| crystal | space group | system | theory | remark | result |
|---|---|---|---|---|---|
| monoclinic As2 Au2 Na1 Rb3 | Pm | - | HSE06 | - | calculated minimum direct energy gap 1.452 eV |
| rhombohedral Ir1 Li1 O6 Si2 | R3 | - | AM05 | doubtful: it includes the strain energy of another functional's geometry | formation energy per atom -1.84 eV per atom |
| hexagonal Ca1 Ge2 Rh3 | P6/mmm | uniaxial strain ε = -2% along [0001] | PBEsol | doubtful: the k-mesh, or the interpolation on it, may be too coarse | N(E) within ~0.2 eV of EF 0.309 states/eV per atom |
| orthorhombic Mo1 Nb11 | Cmmm | - | PBEsol | - | N(E) within ~0.4 eV of EF 1.295 states/eV per atom |
| rhombohedral Bi1 In1 Se2 Te1 | R-3m | - | r²SCAN+D3(BJ) | - | formation energy per atom -0.44 eV per atom |
| monoclinic Ge4 S1 Se3 | Pm | uniaxial strain ε = -1% along [010] | LDA | doubtful: it relaxed to a cell whose proportions differ from the given one's by over 8% | calculated minimum direct energy gap 0.786 eV |
| Co2PtNi | Amm2 | -1.5% biaxial strain in the (100) plane | PBEsol | - | longest Ni–neighbour distance in the first coordination sphere 2.605 Å |
| V7Mo | P4/mmm | - | SevenNet-0 (machine-learned potential) | - | V/N 13.8 Å³/atom |